First-principles data

Within r2SCAN+rVV10, the reaction Al* + 3 F* + 2 SiH4(g) → Al vacancy + AlH2F(g) + 2 SiH3F(g) at a top Al atom (originally bonded to 5 F) on amorphous AlF3 (1.39 nm² cell) (remark: this method missed its lab check on which materials etch; one site of one small amorphous model) is found to have an overall reaction energy per atom removed of 5.54 eV.

An inhibitor layer of bis(dimethylamino)dimethylsilane (bound by SiMe2(NMe2)2 → SiC4H12N* + C2H6N*) on clean TiN(100) surface (1.78 nm² cell) was studied in r2SCAN+rVV10 (remark: this method missed its lab check on layers' densities and losses), where its incremental reaction energy per molecule from 0 to 0.6 molecules per nm² equals -1.53 eV, its incremental reaction energy per molecule from 0.6 to 1.1 molecules per nm² equals -1.59 eV and its incremental reaction energy per molecule from 1.1 to 1.7 molecules per nm² equals 0.96 eV.

Within HSE06+rVV10 on r2SCAN+rVV10 geometries, single Ti atom on freestanding pristine monolayer InSe (remark: not checked against measurements; a trap on the path costs more to leave; the highest hop lies on one face, not in the crossing; assumes that the spin changes freely) is found to have a penetration barrier through the sheet from the landing site of 0.04 eV.

Within r2SCAN + Boltzmann transport, tetragonal MgPd5P (P4/mmm) (remark: this method missed its lab check) is found to have an electron-phonon resistivity at 373 K along [100] of 16.3 μΩ-cm, a ρph along the c axis at 373 K of 11.1 μΩ-cm and a phonon-limited electrical resistivity at 373 K, averaged over directions of 14.1 μΩ-cm.